Computed values

| Compound | Space group | Theory | Result |
|---|---|---|---|
| Ta3NbO10 | Pm | GGA-PBEsol | mean distance from Ta to its 6 nearest neighbours 1.991 Å; mean distance from Nb to its 6 nearest neighbours 1.996 Å |
| wolframite-type scandium orthotantalate | P2/c | GGA-PBE | mean distance from Ta to its 6 nearest neighbours 2.017 Å |